DFT results

monoclinic Ti3VC2N2 in C2/m / r2SCAN / formation energy per atom: -1.3 eV/atom
tetragonal MgHf2In3 in P4/mmm / PET-OMAD-S (machine-learned potential) / formation energy per atom: -0.2 eV/atom
chalcopyrite BeSiAs2 / GAM / formation energy per atom: 0.1 eV/atom
rhombohedral LiSnS2 in R-3m / optPBE-vdW (remark: doubtful: it includes the strain energy of another functional's geometry) / formation energy per atom: -0.9 eV/atom